Calculated properties

At the r²SCAN level, B2 MgAg (Pm$\bar{3}$m) (remark: not checked against measurements) shows a share of the projected density of states at the Fermi level (Mg s orbitals) of 19 %, a share of the projected density of states at the Fermi level (Mg p orbitals) of 26 %, a share of the projected density of states at the Fermi level (Ag s orbitals) of 18 %, a share of the projected density of states at the Fermi level (Ag p orbitals) of 31 % and a share of the projected density of states at the Fermi level (Ag d orbitals) of 6 %.

At the r²SCAN ΔSCF on r²SCAN+rVV10 geometries level, an O atom (bonded to C, and to Al of the surface) of intact adsorbed HCHO on amorphous Al$_2$O$_3$ bearing 7.2 OH groups per square nanometer (adsorbed at a surface density of 0.90 × 10¹⁴ per cm²) (remark: not checked against measurements; one small patch, and a learned potential made the glass; the surface is metastable, as it has a lower form; at best metastable, as a reacted form is lower; less sure, as electrons probably drifted into a level that the hole pulls down) shows a core-level O 1s binding-energy shift (relative to O bonded to C in gaseous HCHO) of -0.08 eV and a final-state (screening) part of the O 1s shift (relative to O bonded to C in gaseous HCHO) of -1.86 eV.

At the HSE level, manganese on the silicon site in β-Si$_3$N$_4$ (net magnetization 4 μB (q = -1), 5 μB (q = -2)) (remark: from an extrapolated curve; such barriers missed their lab check, and real ones can be far lower) shows a classical capture barrier from the configuration-coordinate curves (hole capture at charge -2) of 1.45 eV.

According to ωB97M-V//ωB97X-D3(BJ), the gas-phase dissociation InMe(nBu)⁺ → In(nBu)⁺ + CH3 (remark: not checked against measurements) has a dissociation energy at 0 K of 2.52 eV.

According to PBE0-D3(BJ)//ωB97X-D3(BJ), the gas-phase dissociative ionization e⁻ + MoHF2 → MoF2 + H⁺ + 2 e⁻ (remark: not checked against measurements) has a thermochemical threshold energy at 0 K of 16.23 eV.

According to r²SCAN, an O atom (bonded to 4 In; 2.65 Å from the defect) at an O vacancy (charge +2; the missing O was bonded to 4 In; nearest metals In at 2.3 Å, In at 2.4 Å, In at 2.4 Å, In at 2.8 Å and In at 3.4 Å) in amorphous indium gallium zinc oxide with an atomic ratio of In:Ga:Zn = 10:1:1 (remark: not checked against measurements; a learned potential made the glass; without the cell's charged background, about 0.2 eV higher per unit of positive charge; with the core hole its sign may differ) has an initial-state O 1s binding-energy shift (relative to its element's mean in the defect-free film) of 0.27 eV and an initial-state O 1s binding-energy shift (relative to the same atom without the defect) of 0.41 eV.

At the r²SCAN molecular dynamics level, the recoil ejection of Cl from the surface of Cl/TiN(100) at a coverage of 8.4 atoms/nm² on the initially bare surface (3.678 eV Cl recoil perpendicular to and away from the surface, outermost site, 1 Cl–Ti surface bond, cell area 0.71 nm², 0 K, one run) shows a kinetic energy of the Cl along the normal (at 13.73 fs) of 2.66 eV, a kinetic energy of the Cl along the normal (at 26.57 fs) of 1.75 eV, a kinetic energy of the Cl along the normal (at 46.21 fs) of 0.96 eV and a kinetic energy of the Cl along the normal (at 71.48 fs) of 0.57 eV.

According to r²SCAN + Boltzmann transport, the Al termination of CsCl-type NiAl(111) with atomic Cl adsorbed at a coverage of one atom per cell (128 Å² surface supercell) (remark: this method missed its lab check on pure metals) has a diffuseness 1 - p of electron scattering (share of drift momentum lost, 0 if specular) of 0.732, an added resistivity times thickness per surface of a thick film of 11.55 μΩ cm nm, a diffuse-scattering cross-section per defect of -5.6 Å² and a rise in resistivity times thickness over the clean surface's, scaled to one defect per nm² of -0.88 μΩ cm nm.